[PET-OMat-S (machine-learned potential)] CoAuIn [Imma]: bulk modulus = 94 GPa
[PBEsol] Zn₂SiO₄ [I4̄2d]: electron effective mass = 0.33 m_e
[PBEsol+DMFT] CuO [R3m]: calculated band gap = 3.04 eV
[v2-sregTM] Na₂ScBiSe₂S₂ [P2/m], under biaxial strain of +0.5% in the (001) plane: onset of strong absorption (10 per μm) = 2.475 eV, reflectance at 589 nm = 30.00 %, refractive index at 589 nm = 3.422, extinction coefficient at 589 nm = 0.012, refractive index at 193 nm = 1.050, extinction coefficient at 193 nm = 1.459
[r²SCAN] FeNiGa2 [P4/mmm]: volume = 11.8 Å³/atom
[vdW-DF3-opt1] HgMg₂S₂Te [P3m1], under uniaxial strain of +1% in the [0001] direction: calculated band gap = 0.00 eV
[GW (G0W0@r2SCAN)] BaMg₂Si₂O₇ [C2/c]: calculated smallest direct gap = 7.383 eV
[PBEsol] CaAlCl5 [C2/c]: volume = 24.4 Å³/atom
[HSE06] Mg₃Hg₄Se₂Te₅ [R3m]: calculated band gap = 0.57 eV
[rSCAN] Sr₂RuAlO₆ [Fm3̄m] (remark: not the ground state; doubtful: it includes the strain energy of another functional's geometry): formation energy = -2.65 eV/atom
[EV93] BaNiGa₂ [Cmcm], +3.38% [001]/[010] shear strain: density of states within about 0.2 eV of the Fermi level = 0.595 states/eV per atom
[HSE06] ordered SnS₀.₂Te₀.₈ [Imm2], under biaxial strain of -1.5% in the (100) plane: calculated smallest direct gap = 0.255 eV
[r²SCAN] rhombohedral Bi₂Te₃, under uniaxial strain of +0.8% in the [0001] direction: hole mass (harmonic mean over directions) = 0.181 m_e [experiment: unstrained Bi2Te3 (R-3m): hole mass = 0.21 m_e (300 K)]
[r²SCAN] Sn₉Si₂C [P3m1]: formation energy = 0.39 eV/atom
[DD-PBE0] CaC2-III [C2/m]: calculated smallest direct gap = 4.918 eV
[PBEsol+D3(BJ)] La₂STeH₂ [P3̄m1]: calculated smallest direct gap = 1.736 eV
[LDA] ZnAl₂Se₄ [R3̄m]: formation energy = -0.73 eV/atom
[MS0] Tc₃Si₂Te₆ [P3̄1c], in the unit cell of Mn₃Si₂Te₆ (remark: doubtful: a missing or small moment may come from starting with too little spin, or none): calculated band gap = 0.00 eV
[PBEsol] NiV₂MoO₆ [R3] (remark: not the ground state): density of states within about 0.2 eV of the Fermi level = 0.740 states/eV per atom, spin polarisation near the Fermi level = 23.08 %, largest spin moment on one atom = 0.972 μB
[HSE06] RhPtNiGa [F4̄3m], under biaxial strain of +1.5% in the (110) plane: density of states within about 0.2 eV of the Fermi level = 0.379 states/eV per atom, spin polarisation near the Fermi level = -68.70 %, largest spin moment on one atom = 1.148 μB
[PBEsol] Ba₃CaRu₂Se₉ [P3̄m1]: calculated band gap = 0.00 eV
[HSE06] KNaSr₂Cl₆ [R3], under uniaxial strain of +0.75% in the [112̄0] direction: volume = 31.7 Å³/atom
[GW (G0W0@HSE06)] Cl [Cmce]: calculated band gap = 7.04 eV
[HSE06] famatinite-type Cu₃SbSe₄, under biaxial strain of -2.25% in the (110) plane: density of states within about 0.2 eV of the Fermi level = 0.065 states/eV per atom
[r²SCAN] MgCu5Sn [P4/mmm]: calculated band gap = 0.00 eV
[SevenNet-0 (machine-learned potential)] Fe2PdB2 [P4/mbm] (remark: doubtful: it relaxed to a cell whose proportions differ from the given one's by over 8%; without LO-TO splitting): highest zone-center phonon = 686 cm-1
[PBEsol] Y5Ti3Sb8 [R-3m]: volume = 25.5 Å³/atom
[PBEsol] ScLiO₂ [P6₃/mmc]: mean electronic relative permittivity = 3.769, long-wavelength refractive index (mean over directions) = 1.941, birefringence (extraordinary less ordinary index) = -0.296
[MACE-MPA-0 (machine-learned potential)] Ti2Rh2MgZn [C2/m] (remark: without LO-TO splitting): highest zone-center phonon = 348 cm-1
[MACE-MPA-0 (machine-learned potential)] RuCu8 [I4/mmm] (remark: without LO-TO splitting): highest zone-center phonon = 211 cm-1
[rVV10] TaWS3Se [P3m1]: bulk modulus = 56 GPa
[r²SCAN] ordered Sn₀.₈Ge₀.₂Se [I4]: calculated band gap = 0.55 eV